DFT results

r2SCAN+rVV10 with HSE06 band edges predicts that a Cr dopant on a Ga site in ordered GaSb₀.₅As₀.₅ in #122 has a ZPL position for hole capture by a center of charge -1 of 0.56 eV, a lattice reorganization energy λ (h⁺ capture, initial q = -1) of 0.08 eV, a vertical emission energy for radiative hole capture by the -1 state of 0.49 eV and a PL FWHM (300 K, hole capture, initial charge -1) of 0.15 eV.
r²SCAN gives a disordered solid solution of Er₂.₅Y₂.₅Si₃ in #193 a ΔE_f of -0.79 eV per atom.
r2SCAN with HSE06 band edges predicts that a native As interstitial in CuPt-ordered GaAs₀.₅P₀.₅ in #160 has a no. of unpaired electrons for defect charge +1 of 0.00, a no. of unpaired electrons for defect charge 0 of 1 and a no. of unpaired electrons for defect charge -1 of 0.00.
r²SCAN gives ordered Ta₀.₇₅Nb₀.₂₅C (110) in #65 (a half layer of TaNb termination above 2 C) a γ_surf of 3.57 J m-2.
HSE gives a disordered solid solution of La₀.₂₀₈In₁.₇₉₂O₃ in #206 a calculated band-gap energy of 2.85 eV.
HSE gives Se vacancy in Zn4SeS3 in R3m (remark: further charges may be stable) a (0/+2) charge transition level above the VBM of 1.03 eV, a (0/+2) charge transition level below the CBM of 1.69 eV, a (-2/0) charge transition level above the VBM of 2.55 eV and a (-2/0) charge transition level below the CBM of 0.17 eV.
r2SCAN+rVV10 with HSE06 band edges gives Se vacancy in gamma-InSe in R3m (site 3a at 0 0 0.49) a no. of unpaired electrons for defect charge 0 of 0.00 and a no. of unpaired electrons for defect charge -1 of 1.
r²SCAN gives the (011) surface of Zr(SeO3)2 in P21/c (ending in O over Se and O) a calculated band gap at the surface of 3.18 eV.